Simulation summary

| crystal | space group | system | functional | result | measured |
|---|---|---|---|---|---|
| PdHfS2 | P3m1, #156 | - | r²SCAN | ρ 7.53 g/cm³; energy above the convex hull of competing phases 163 meV per atom; cohesive energy per atom 5.30 eV atom⁻¹ | - |
| Y2Se3 | Pnma, #62 | - | r2SCAN+rVV10 | ρ 5.65 g/cm³; energy above the convex hull of competing phases 15 meV per atom; cohesive energy per atom 5.53 eV atom⁻¹ | Y2Se3 (Fddd): density 5.13 g/cm³ |
| Y7H2O7F5 | R3 | - | r²SCAN | ρ 5.04 g/cm³; energy above the convex hull of competing phases 22 meV per atom; cohesive energy per atom 6.44 eV atom⁻¹ | - |
| ScIn22MoSe30S6 | Cm, #8 | - | r2SCAN+rVV10 | ρ 5.82 g/cm³; energy above the convex hull of competing phases 94 meV per atom; cohesive energy per atom 3.47 eV atom⁻¹; DOS at E_F 0.00 per eV per atom | - |
| SrCaSiO4 | Pnma, #62 | - | r²SCAN | ρ 3.55 g/cm³; energy above the convex hull of competing phases 54 meV per atom; cohesive energy per atom 6.09 eV atom⁻¹ | SrCaSiO4 (α'L, Pna21): density 3.946 g/cm³ (X-ray density) |
| Rb4SeS5 | Pmc21 | - | r2SCAN+rVV10 | ρ 3.23 g/cm³; energy above the convex hull of competing phases -2 meV per atom; cohesive energy per atom 3.12 eV atom⁻¹ | - |
| NaMg2InTe4 | Pmn21, #31 | - | r2SCAN+rVV10 | ρ 4.07 g/cm³; energy above the convex hull of competing phases 23 meV per atom; cohesive energy per atom 3.03 eV atom⁻¹ | - |
| Ag2HgSiS4 | Pc | - | r²SCAN | ρ 5.30 g/cm³; energy above the convex hull of competing phases -12 meV per atom; cohesive energy per atom 3.26 eV atom⁻¹ | - |
| Ta3Ir4Ga | C2/m, #12 | - | r²SCAN | ρ 18.53 g/cm³; cohesive energy per atom 7.49 eV atom⁻¹; DOS at E_F 0.525 per eV per atom | - |
| AgAuSe | C2/m, #12 | - | r²SCAN | ρ 9.62 g/cm³; energy above the convex hull of competing phases 9 meV per atom; cohesive energy per atom 3.06 eV atom⁻¹ | - |
| hexagonal Ga2S3 | - | - | r²SCAN | ρ 3.56 g/cm³; energy above the convex hull of competing phases -32 meV per atom; cohesive energy per atom 3.70 eV atom⁻¹ | Ga2S3 (Cc): density 3.65 g/cm³ (298 K), cohesive energy 3.92 eV per atom (heats of formation) |
| Ta4NbRe5 | Pm, #6 | - | r²SCAN | ρ 17.63 g/cm³; energy above the convex hull of competing phases 235 meV per atom; cohesive energy per atom 7.84 eV atom⁻¹; DOS at E_F 0.60 per eV per atom | - |
| Mo3CrC4 | P-6m2, #187 | - | r²SCAN | ρ 8.18 g/cm³; energy above the convex hull of competing phases 76 meV per atom; cohesive energy per atom 6.40 eV atom⁻¹; DOS at E_F 0.26 per eV per atom | - |
| TiTaN2 | R-3m | - | r²SCAN | ρ 10.58 g/cm³; cohesive energy per atom 7.05 eV atom⁻¹; DOS at E_F 0.41 per eV per atom | - |
| Ca4TiSn3O12 | R-3 | - | r²SCAN | ρ 4.81 g/cm³; energy above the convex hull of competing phases 36 meV per atom; cohesive energy per atom 5.54 eV atom⁻¹ | - |
| K2Na2BaSrO4 | P-3m1, #164 | - | r²SCAN | ρ 3.69 g/cm³; energy above the convex hull of competing phases 89 meV per atom; cohesive energy per atom 3.72 eV atom⁻¹ | - |
| KBeSb | P4/nmm | - | r2SCAN+rVV10 | ρ 3.72 g/cm³; energy above the convex hull of competing phases 102 meV per atom; cohesive energy per atom 2.81 eV atom⁻¹ | - |
| Zn5OS4 | P1, #1 | - | r²SCAN | ρ 4.31 g/cm³; energy above the convex hull of competing phases 48 meV per atom; cohesive energy per atom 3.27 eV atom⁻¹ | - |
| Cs6O3Te2 | Pm-3m, #221 | - | r2SCAN+rVV10 | ρ 4.68 g/cm³; energy above the convex hull of competing phases -27 meV per atom; cohesive energy per atom 3.12 eV atom⁻¹ | - |
| La4SnBiON | Pmn21 | - | r²SCAN | ρ 6.42 g/cm³; energy above the convex hull of competing phases 77 meV per atom | - |
| Li3Cd6In3Te4Se8 | P-4, #81 | - | r2SCAN+rVV10 | ρ 5.17 g/cm³; energy above the convex hull of competing phases 31 meV per atom; cohesive energy per atom 2.95 eV atom⁻¹ | - |
| LiCa3AlAs2Se2 | P21/c, #14 | - | r2SCAN+rVV10 | ρ 3.69 g/cm³; cohesive energy per atom 4.24 eV atom⁻¹ | - |
| Cd3Ga2S6 | Fdd2 | - | r²SCAN | ρ 4.31 g/cm³; energy above the convex hull of competing phases 35 meV per atom; cohesive energy per atom 3.20 eV atom⁻¹ | - |
| ThRu2Si2 | I4/mmm, #139 | - | r²SCAN | ρ 9.44 g/cm³; cohesive energy per atom 6.57 eV atom⁻¹; DOS at E_F 0.45 per eV per atom | - |
| BaPt5 | P6/mmm, #191 | - | r²SCAN | ρ 15.91 g/cm³; energy above the convex hull of competing phases -90 meV per atom; cohesive energy per atom 5.62 eV atom⁻¹; DOS at E_F 0.50 per eV per atom | density 16.21 g/cm³ (CaCu5 type, X-ray density, X-ray powder diffraction) |
| Ta10C9 | R-3m, #166 | - | r²SCAN | ρ 14.52 g/cm³; energy above the convex hull of competing phases 9 meV per atom; cohesive energy per atom 8.49 eV atom⁻¹; DOS at E_F 0.26 per eV per atom | - |
| Zr2PdC | Cmcm, #63 | - | PBEsol | ρ 8.00 g/cm³; energy above the convex hull of competing phases 43 meV per atom; DOS at E_F 0.59 per eV per atom | - |
| CdAlAsS | Pca21, #29 | - | r²SCAN | ρ 4.29 g/cm³; cohesive energy per atom 3.37 eV atom⁻¹ | - |
| Cs2Li5Sb2 | P-3m1, #164 | - | r2SCAN+rVV10 | ρ 3.16 g/cm³; energy above the convex hull of competing phases 52 meV per atom; cohesive energy per atom 2.28 eV atom⁻¹; DOS at E_F 0.16 per eV per atom | - |
| La2Au3Al | Pmm2 | - | r²SCAN | ρ 10.26 g/cm³; energy above the convex hull of competing phases 8 meV per atom; cohesive energy per atom 4.49 eV atom⁻¹; DOS at E_F 0.64 per eV per atom | - |
| HP2O3 | P-1, #2 | ISPIN = 1 | r²SCAN | ρ 1.77 g/cm³; cohesive energy per atom 4.46 eV atom⁻¹ | - |
| Sc6FePd2 | P-62m, #189 | - | r²SCAN | ρ 4.92 g/cm³; energy above the convex hull of competing phases 81 meV per atom; cohesive energy per atom 4.50 eV atom⁻¹; DOS at E_F 1.05 per eV per atom | - |